First-principles data

Within vdW-DF, a nanosheet of ScGeSbTe4 (remark: doubtful) is found to have an ionization energy of 4.84 eV.
Within DFT-HSE06, the Ge_Ga defect (site 1 of 2) in AlInGa2S6 (aluminum indium gallium sulfide) (R3) (1 out of 6) is found to have a calculated widest gap near the Fermi level of 0.855 eV and a calculated gap between filled and empty levels of 0.000 eV.
ZrHfSSe3 (P3m1) was studied in DFT-HSE06, where its calculated widest gap near the Fermi level equals 0.918 eV and its calculated gap between filled and empty levels equals 0.918 eV.
Within DFT-PBEsol, a neutral W vacancy in WRe2 (P-3m1) (24-atom cell, W-rich) is found to have a defect formation energy of 2.25 eV.